{"compound": "cubic In2O3", "system": "magnesium-on-indium substitution next to an oxygen monovacancy (Mg_In–V_O), charge +2, spin 1/2, on the In site with 6 O at a mean 2.19 Å, about C1 symmetry, nucleus: In with 6 O at 2.15 to 2.26 Å, 2.26 Å from the atom with the most spin", "method": "PBEsol on HSE06 geometries", "remark": "the isotropic part lacks core polarization", "isotropic ¹¹⁵In hyperfine coupling a [MHz]": -58.3, "axial ¹¹⁵In hyperfine coupling b (A∥ = a + 2b) [MHz]": -1.42}